DFT results

ordered Zr₀.₅Ti₀.₅SeHBr (No. 160) (2 + 2 superlattice) was studied in DFT-LDA (remark: doubtful: it includes the strain energy of another functional's geometry), where its E_form equals -1.3 eV atom⁻¹. Within DFT (PBEsol), scheelite-type BaWO4 (I41/a) is found to have an E_form of -2.7 eV atom⁻¹. When BaWO4 (I41/a) is measured, the formation enthalpy is -407.7 kcal/mol (298 K). HfZrCS (P-6m2) was studied in DFT (r2SCAN), where its E_form equals -1.6 eV atom⁻¹. Ta4W2TiAl (P4/mmm) (2 + 2 superlattice) was studied in DFT (PBEsol), where its E_form equals -0.1 eV atom⁻¹. Sr₂LiCuP₂ (No. 25) (2 + 2 superlattice) was studied in PET-OMat-S (machine-learned potential), where its E_form equals -0.9 eV atom⁻¹. Within MACE-MPA-0 (machine-learned potential), MgCoPtIn (No. 123) (1 + 1 superlattice) is found to have an E_form of -0.3 eV atom⁻¹. Within DFT (PBEsol), ZrCd₆ (No. 225) is found to have an E_form of 0.0 eV atom⁻¹. LaYPt₄Ga₄ (No. 129) (2 + 2 superlattice) was studied in SevenNet-0 (machine-learned potential), where its E_form equals -1.0 eV atom⁻¹. Within DFT (r2SCAN), InSe (No. 58) is found to have an E_form of -0.6 eV atom⁻¹. As measured, InSe (phase not stated) has a formation enthalpy of -118 kJ/mol (298.15 K). Within DFT (r2SCAN), ordered Hf₀.₅Zr₀.₅TiGe (No. 99) (1 + 1 superlattice) is found to have an E_form of -0.8 eV atom⁻¹. Within PET-MAD-S 1.6 (machine-learned potential), Ca₆Mg₂CN (No. 123) (2 + 2 superlattice) is found to have an E_form of -0.2 eV atom⁻¹. Within hybrid DFT (HSE06), ordered BaLaCuSe₁.₅S₁.₅ (No. 2) (2 + 2 superlattice) is found to have an E_form of -1.9 eV atom⁻¹. Au2In2Sn (P3m1) was studied in DFT (r2SCAN), where its E_form equals -0.1 eV atom⁻¹. MnSeS (No. 156) (3 + 3 superlattice) was studied in rev-vdW-DF2, where its E_form equals -0.6 eV atom⁻¹. Within GAM, ZrTiIr (No. 74) is found to have an E_form of -0.6 eV atom⁻¹. Within rev-vdW-DF2, CuAgC₄N₆ (No. 12) (1 + 1 superlattice) (remark: doubtful: it relaxed to a cell whose proportions differ from the given one's by over 8%) is found to have an E_form of 0.3 eV atom⁻¹.